First-principles data

Experiment gives SnS2 (P-3m1) a density of 4.49 g/cm³. With GGA-PBE, we obtain for tetragonal tin(IV) sulfide (space group I4̄2d) a lattice parameter a of 6.108 angstrom, a lattice constant c of 9.874 angstrom, a calculated density of 3.296 g/cm³, a mean NN distance of 2.435 angstrom and a minimum atomic pair distance r_min of 2.435 angstrom.

In the lab, CdTe (F-43m) shows a = 6.481 Å (zincblende, 300 K). Calculations on cadmium(II) telluride with GGA-PBE yield a lattice parameter a of 6.619 angstrom.

Calculations on monoclinic InGa₃AlAs₅ (space group Cm) with GGA-PBE yield a lattice parameter a of 7.140 angstrom, a lattice constant b of 4.124 angstrom and a lattice constant c of 17.04 angstrom.

Calculations on Ge4Si (space group Cm) with GGA-PBE yield a lattice parameter a of 6.983 angstrom, a lattice constant b of 4.032 angstrom and a lattice constant c of 16.62 angstrom.

With GGA-PBE, we obtain for Ti replacing Al in rhombohedral InAlO₃ (space group R32) (1 of 8 replaced) a lattice parameter a of 5.273 angstrom, a lattice constant c of 13.83 angstrom, a mean dopant–neighbour distance over the 6 closest atoms of 2.039 angstrom and a change in cell volume per atom of 1.731 %.

With GGA-PBEsol, we obtain for Ga replacing Ge (4-fold site) in rhombohedral SnGe₂N₄ (space group R3m) (1 of 8 replaced) a lattice parameter a of 6.022 angstrom, a lattice constant c of 14.88 angstrom, a mean dopant–neighbour distance over the 4 closest atoms of 2.004 angstrom and a change in cell volume per atom of 0.549 %.

Calculations on Si replacing As in hexagonal boron monoarsenide (space group P6₃/mmc) (1 of 24 replaced) with rev-vdW-DF2 yield a lattice parameter a of 3.390 angstrom, a lattice constant c of 7.212 angstrom, a mean dopant–neighbour distance over the 3 closest atoms of 1.943 angstrom and a change in cell volume per atom of -1.216 %.

With GGA-PBEsol, we obtain for In replacing Ag in monoclinic AgAl₃ (space group C2/m) (1 of 9 replaced) a lattice parameter a of 5.034 angstrom, a lattice constant b of 2.897 angstrom, a lattice constant c of 9.209 angstrom, a mean dopant–neighbour distance over the 12 closest atoms of 2.909 angstrom and a change in cell volume per atom of 1.425 %.

Calculations on a nanosheet of germanium monotelluride with GGA-PBE yield a lattice parameter a of 4.246 angstrom, a lattice constant b of 4.371 angstrom, a mean NN distance of 2.732 angstrom, a thickness d from the bottommost to the topmost atom of 3.034 angstrom and a mean interatomic distance between tellurium and its 3 nearest neighbouring atoms of 2.832 angstrom.

With GGA-PBE, we obtain for Ga replacing Zn (site 2 of 2) in orthorhombic MgZn₂O₃ (space group Cmc2₁) (1 of 8 replaced) a lattice parameter a of 3.305 angstrom, a lattice constant b of 17.06 angstrom, a lattice constant c of 5.282 angstrom, a mean dopant–neighbour distance over the 4 closest atoms of 1.919 angstrom and a change in cell volume per atom of 1.114 %.

With PBE+D3(BJ), we obtain for monoclinic W₂MoS₃Se₃ (space group Cm) a lattice parameter a of 15.57 angstrom, a lattice constant b of 3.218 angstrom, a lattice constant c of 7.288 angstrom, a calculated density of 7.865 g/cm³, a mean NN distance of 2.444 angstrom and a β (conventional cell) of 112.9 degrees.

Calculations on Pb2Sn4Se3Te3 (space group P2/m) with GGA-PBEsol yield a lattice parameter a of 7.532 angstrom, a lattice constant b of 4.365 angstrom, a lattice constant c of 10.72 angstrom, a calculated density of 7.111 g/cm³, a mean NN distance of 3.040 angstrom and a β (conventional cell) of 90.12 degrees.

Calculations on orthorhombic In₃PAs₂ (space group Imm2) with GGA-PBEsol yield a lattice parameter a of 4.250 angstrom, a lattice constant b of 12.75 angstrom, a lattice constant c of 6.003 angstrom, a calculated density of 5.364 g/cm³, a mean NN distance of 2.574 angstrom and a minimum atomic pair distance r_min of 2.546 angstrom.

With GGA-PBEsol, we obtain for Sn substituting for Zn (site 1 of 5) in MgZn5O6 (space group Cm) (1 in 15) a lattice parameter a of 11.95 angstrom, a lattice constant b of 3.263 angstrom, a lattice constant c of 7.728 angstrom, a mean dopant–neighbour distance over the 4 closest atoms of 2.237 angstrom and a change in cell volume per atom of 2.374 %.

Calculations on C replacing Si in tetragonal Pt₅InSi (space group P4/mmm) (1 of 4 replaced) with DFT-LDA yield a lattice parameter a of 3.917 angstrom, a lattice constant c of 6.988 angstrom, a mean dopant–neighbour distance over the 8 closest atoms of 2.412 angstrom and a change in cell volume per atom of -0.988 %.

Calculations on monoclinic Na₂CeYSe₄ (space group C2/m) with GGA-PBEsol yield a lattice parameter a of 13.96 angstrom, a lattice constant b of 4.164 angstrom, a lattice constant c of 7.218 angstrom, a calculated density of 4.748 g/cm³, a mean NN distance of 2.900 angstrom and a β (conventional cell) of 99.95 degrees.

With PBE+D3(BJ), we obtain for trigonal HfTiPtSe₆ (space group P3m1) a lattice parameter a of 3.659 angstrom and a lattice constant c of 16.96 angstrom.

Calculations on a slab cut parallel to the (001) plane of Ta₃Ge₂Si₄ (thickness ≈ 13 Å, indexed as {0001} in the underlying hexagonal cell) with GGA-PBEsol yield a lattice parameter a of 4.813 angstrom, a lattice constant b of 8.363 angstrom, a mean NN distance of 2.564 angstrom and a thickness d from the bottommost to the topmost atom of 11.34 angstrom.

Calculations on orthorhombic RhCoPtAl₃ (space group Immm) with GGA-PBEsol (remark: doubtful: a reported test of magnetic order or of stability may not show what is said of it) yield a lattice parameter a of 4.034 angstrom, a lattice constant b of 6.426 angstrom and a lattice constant c of 12.07 angstrom.

Calculations on rhombohedral CaSrF₄ (space group R3̄m) with GGA-PBEsol yield a lattice parameter a of 3.967 angstrom, a lattice constant c of 19.35 angstrom, a calculated density of 3.849 g/cm³, a mean NN distance of 2.378 angstrom and a minimum atomic pair distance r_min of 2.335 angstrom.

Calculations on Fe replacing Ni (site 3 of 3) in trigonal NiCuAl₃ (space group P3m1) (1 of 9 replaced) with GGA-PBE yield a lattice parameter a of 4.098 angstrom, a lattice constant c of 14.84 angstrom, a mean dopant–neighbour distance over the 11 closest atoms of 2.547 angstrom and a change in cell volume per atom of 0.028 %.

Calculations on Al replacing Zn (site 1 of 3) in rhombohedral Cd₂Zn₃O₅ (space group R3m) (1 of 9 replaced) with GGA-PBE yield a lattice parameter a of 3.365 angstrom, a lattice constant c of 42.64 angstrom, a mean dopant–neighbour distance over the 4 closest atoms of 1.833 angstrom and a change in cell volume per atom of -0.782 %.

With GGA-PBEsol, we obtain for Al replacing Ti in cubic titanium orthosilicate (space group F4̄3m) (1 of 4 replaced) a lattice parameter a of 7.859 angstrom, a mean dopant–neighbour distance over the 4 closest atoms of 1.739 angstrom and a change in cell volume per atom of -1.623 %.

Calculations on O substituting for N (next to 6 Hf) in Hf3Zr2N5 (space group C2/m) (1 in 15) with GGA-PBE yield a lattice parameter a of 5.601 angstrom, a lattice constant b of 3.230 angstrom, a lattice constant c of 13.34 angstrom, a mean dopant–neighbour distance over the 6 closest atoms of 2.372 angstrom and a change in cell volume per atom of 0.296 %.